First-principles data

formula & system & theory & Ge-Ge distance (bond to the leaving group) [Å] & magnitude of the imaginary frequency [cm-1] & Ge-O distance (forming bond) [Å] & angle between the forming bond and the bond to the leaving group [degrees] \\
\hline
first transition state in the aqueous cleavage of the Ge-Ge bond of GeH(GeH3)(OH)-GeH3 (a cluster model of germanium) by OH⁻ with N(CH3)4⁺ & 3 further explicit waters, etchant at 1 mol/L, its parts already together, associative path; at this point: Ge-O forms and H transfer & B3LYP-D4/C-PCM & 2.431 & 870 & 2.740 & 78 \\